Calculated properties

compound; symmetry; case; method; remark; calculated electronic band gap [eV]; expt.
high tridymite (silica); -; -; HSE12s; -; 7.49; SiO2 (phase not stated): band gap = 9.0 eV (indirect)
CaPtAl; P4/nmm; (100) surface, 6.3 Å film; DFT-HSE06; -; 0.00; -
2H-WS2; P63/mmc; -; DD-r2SCANH+SOC; -; 1.50; band gap = 1.35 eV (layer-type)
La₂Fe₃; No. 164; (101̄0) face, 7.0 Å slab; HISS; -; 0.00; -
Cu₃SbTe₄; No. 121; (100) face, 15.1 Å slab; DFT-r2SCAN; -; 0.00; -
BaIrRhB2; I-4m2; (100) surface, 5.8 Å film; DFT-HSE06; -; 0.00; -
PdTl2; I4/mcm; -; DFT-PBEsol; -; 0.00; band gap = 0 eV (C16, a metal, no gap)
Nb₂Mo₃Si₁₀; No. 69; (010) face, 8.0 Å slab; HSE03; -; 0.00; -
LiZrRhSn; No. 216; (110) face, 4.5 Å slab; N12; doubtful: the gap is so narrow that the bands may be crossed or inverted; 0.09; -
FeNi₆; No. 148; (101̄1) face, 12.3 Å slab; HLE17; -; 0.00; -
Tl₂HgSnTe₄; No. 121; (100) face, 8.4 Å slab; HISS+SOC; -; 1.39; -
Rh₃Co₇; No. 38; -; DFT (LDA); -; 0.00; -
La₈Ag₂Al; No. 12; -; HISS; -; 0.00; -
V₂OH₄; No. 12; -; HISS; -; 0.00; -
Ba₃CaTeSe₃; No. 38; -; DFT-HSE06; -; 2.59; -
NbPt3; Pmmn; (100) surface, 9.1 Å film; DFT-HSE06; -; 0.00; -
HfTiS₂Se₂; No. 6; sheet, 1L; HSE06+D3; -; 0.81; -
AuSn; No. 62; -; DFT-r2SCAN; -; 0.00; AuSn (B8_1, P63/mmc): band gap = 0 eV (a metal, no gap)
Mn4Al3; -; (001) film, about 10 Å thick ({100} on the underlying cubic axes), with In for the outermost Al; DFT (LDA); -; 0.00; -
K2NiF4-type Ca2GeO4; I4/mmm; -; B1WC; -; 4.83; -
KCaBiI₆; No. 149; (112̄0) face, 11.8 Å slab; DFT-HSE06; -; 2.77; -
LiSr2RuO6; I4/m; (100) surface, 8.2 Å film; DFT-PBEsol; -; 0.00; -
Sc₆Zr₂Ag; No. 189; (101̄0) face, 7.3 Å slab; WC; -; 0.00; -
Hf₂TaSe₆; No. 148; -; HSEsol; -; 0.00; -